Simulation summary

formula  space group  system  functional  remark  result
H:Si₀.₅Ge₀.₅(100)-(2×1) with both atoms of every dimer singly H-terminated  -  Al atom (in C5H13AlO; bonded to O and 2 C, and to Ge of the surface) of reacted AlMe2(OiPr) (inserted into a surface Ge-Si bond), adsorbed at a surface density of 0.82 × 10¹⁴ per cm²  r2SCAN ΔSCF on r2SCAN+rVV10 geometries  not checked against measurements; one random arrangement of the alloy; other products may be lower  core-level Al 2p3/2 binding-energy shift (relative to Al bonded to O and 2 C in gaseous AlMe2(OiPr)) -1.91 eV; initial-state part of the Al 2p3/2 shift (relative to Al bonded to O and 2 C in gaseous AlMe2(OiPr)) 0.26 eV; final-state (screening) part of the Al 2p3/2 shift (relative to Al bonded to O and 2 C in gaseous AlMe2(OiPr)) -2.17 eV
amorphous indium-gallium oxide (3:1 In:Ga)  -  In atom (with a share of the trapped electrons; neighbours O at 2.11, 2.15, 2.16, 2.25 and 2.35 Å; nearest metal In at 2.72 Å; 3.14 Å from the defect) at interstitial H (charge -1; as a hydroxyl; nearest metals In at 2.6 Å, In at 2.6 Å, In at 2.6 Å, In at 2.8 Å and In at 3.1 Å)  r²SCAN  such values missed their lab check, which had only other elements; a learned potential made the glass; it may ionize in a larger cell; metals trap two of the electrons, and in HSE06 such forms are almost never as stable as charge +1; includes a lasting rearrangement of the glass  quadrupole coupling C_Q of ¹¹⁵In -175 MHz; field-gradient asymmetry η 0.30
amorphous SiC:H with a hydrogen content of 42 at.% (simulation cell Si₄₀C₄₄H₆₀)  -  one CO molecule, permeation bottleneck of one glass cell, within a ring comprising 9 silicon and 9 carbon atoms, nearest atom of the undisturbed matrix 1.53 Å from the centre, shortest contact 1.86 Å, C to H  r2SCAN+rVV10  not checked against measurements; the glass is a bond-switching model; for the intact gas, which may also react with the glass; a lower path may be missing  barrier to permeation (highest point of the easiest path through the glass, relative to the free gas) 1.87 eV; barrier to diffusion (highest point of the easiest path through the glass, relative to the lowest site) 1.90 eV; zero-point correction to the barrier to permeation 0.06 eV
AlCl₂(ads) → AlCl(ads) + Cl(ads) on the Mo(111) surface  -  -  rev-vdW-DF2  -  Al-Cl distance in the transition state (breaking bond) 3.71 Å; magnitude of the transition state's imaginary frequency (rigid slab) 47 cm-1; net Bader charge on the adsorbate in the transition state -0.43 e; zero-point correction to the forward barrier -0.01 eV
InCl3 adsorbed on bare RuAl(110)  -  coverage 1.00 per nm², reacted: split into InCl (on Ru) and 2 × Cl (on Al and Ru), 2 In-Cl bonds opened  rev-vdW-DF2  the same calculation in r2SCAN+rVV10 missed its lab check; counts from the monomer, though the vapour can be largely dimers  reactive adsorption energy from the gas (negative if exothermic) -4.17 eV
polar orthorhombic (Pca21) HfO2  -  (111) film at +1% biaxial strain, uniform polarization reversal with the polar and spacer layers swapping roles  r2SCAN+rVV10  not checked against measurements  switching barrier 82.4 meV per formula unit; spontaneous polarization (half the charge switched along c) 51.6 μC/cm²; spontaneous polarization (normal to the film) 29.7 μC/cm²
the reaction B2* → 2 B* on Ni-terminated δ-Ni2Si(100) (axes b < a < c)  -  -  harmonic transition-state theory on optB88-vdW//rev-vdW-DF2  the same calculation in rev-vdW-DF2 missed its lab check on barriers; the saddle has no imaginary mode on a rigid slab; the surface itself rearranges; a lower minimum than the products' lies just after the saddle  log10 of the backward rate constant in s⁻¹ (300 °C, per site at unit coverages) 10.7
GaAs  F-43m  under equibiaxial tensile strain in the (111) plane, relaxed along the normal  HSE06 on r2SCAN geometries  on a coarse k-mesh that may miss the band edges  band gap (at r2SCAN's highest stress) 0.00 eV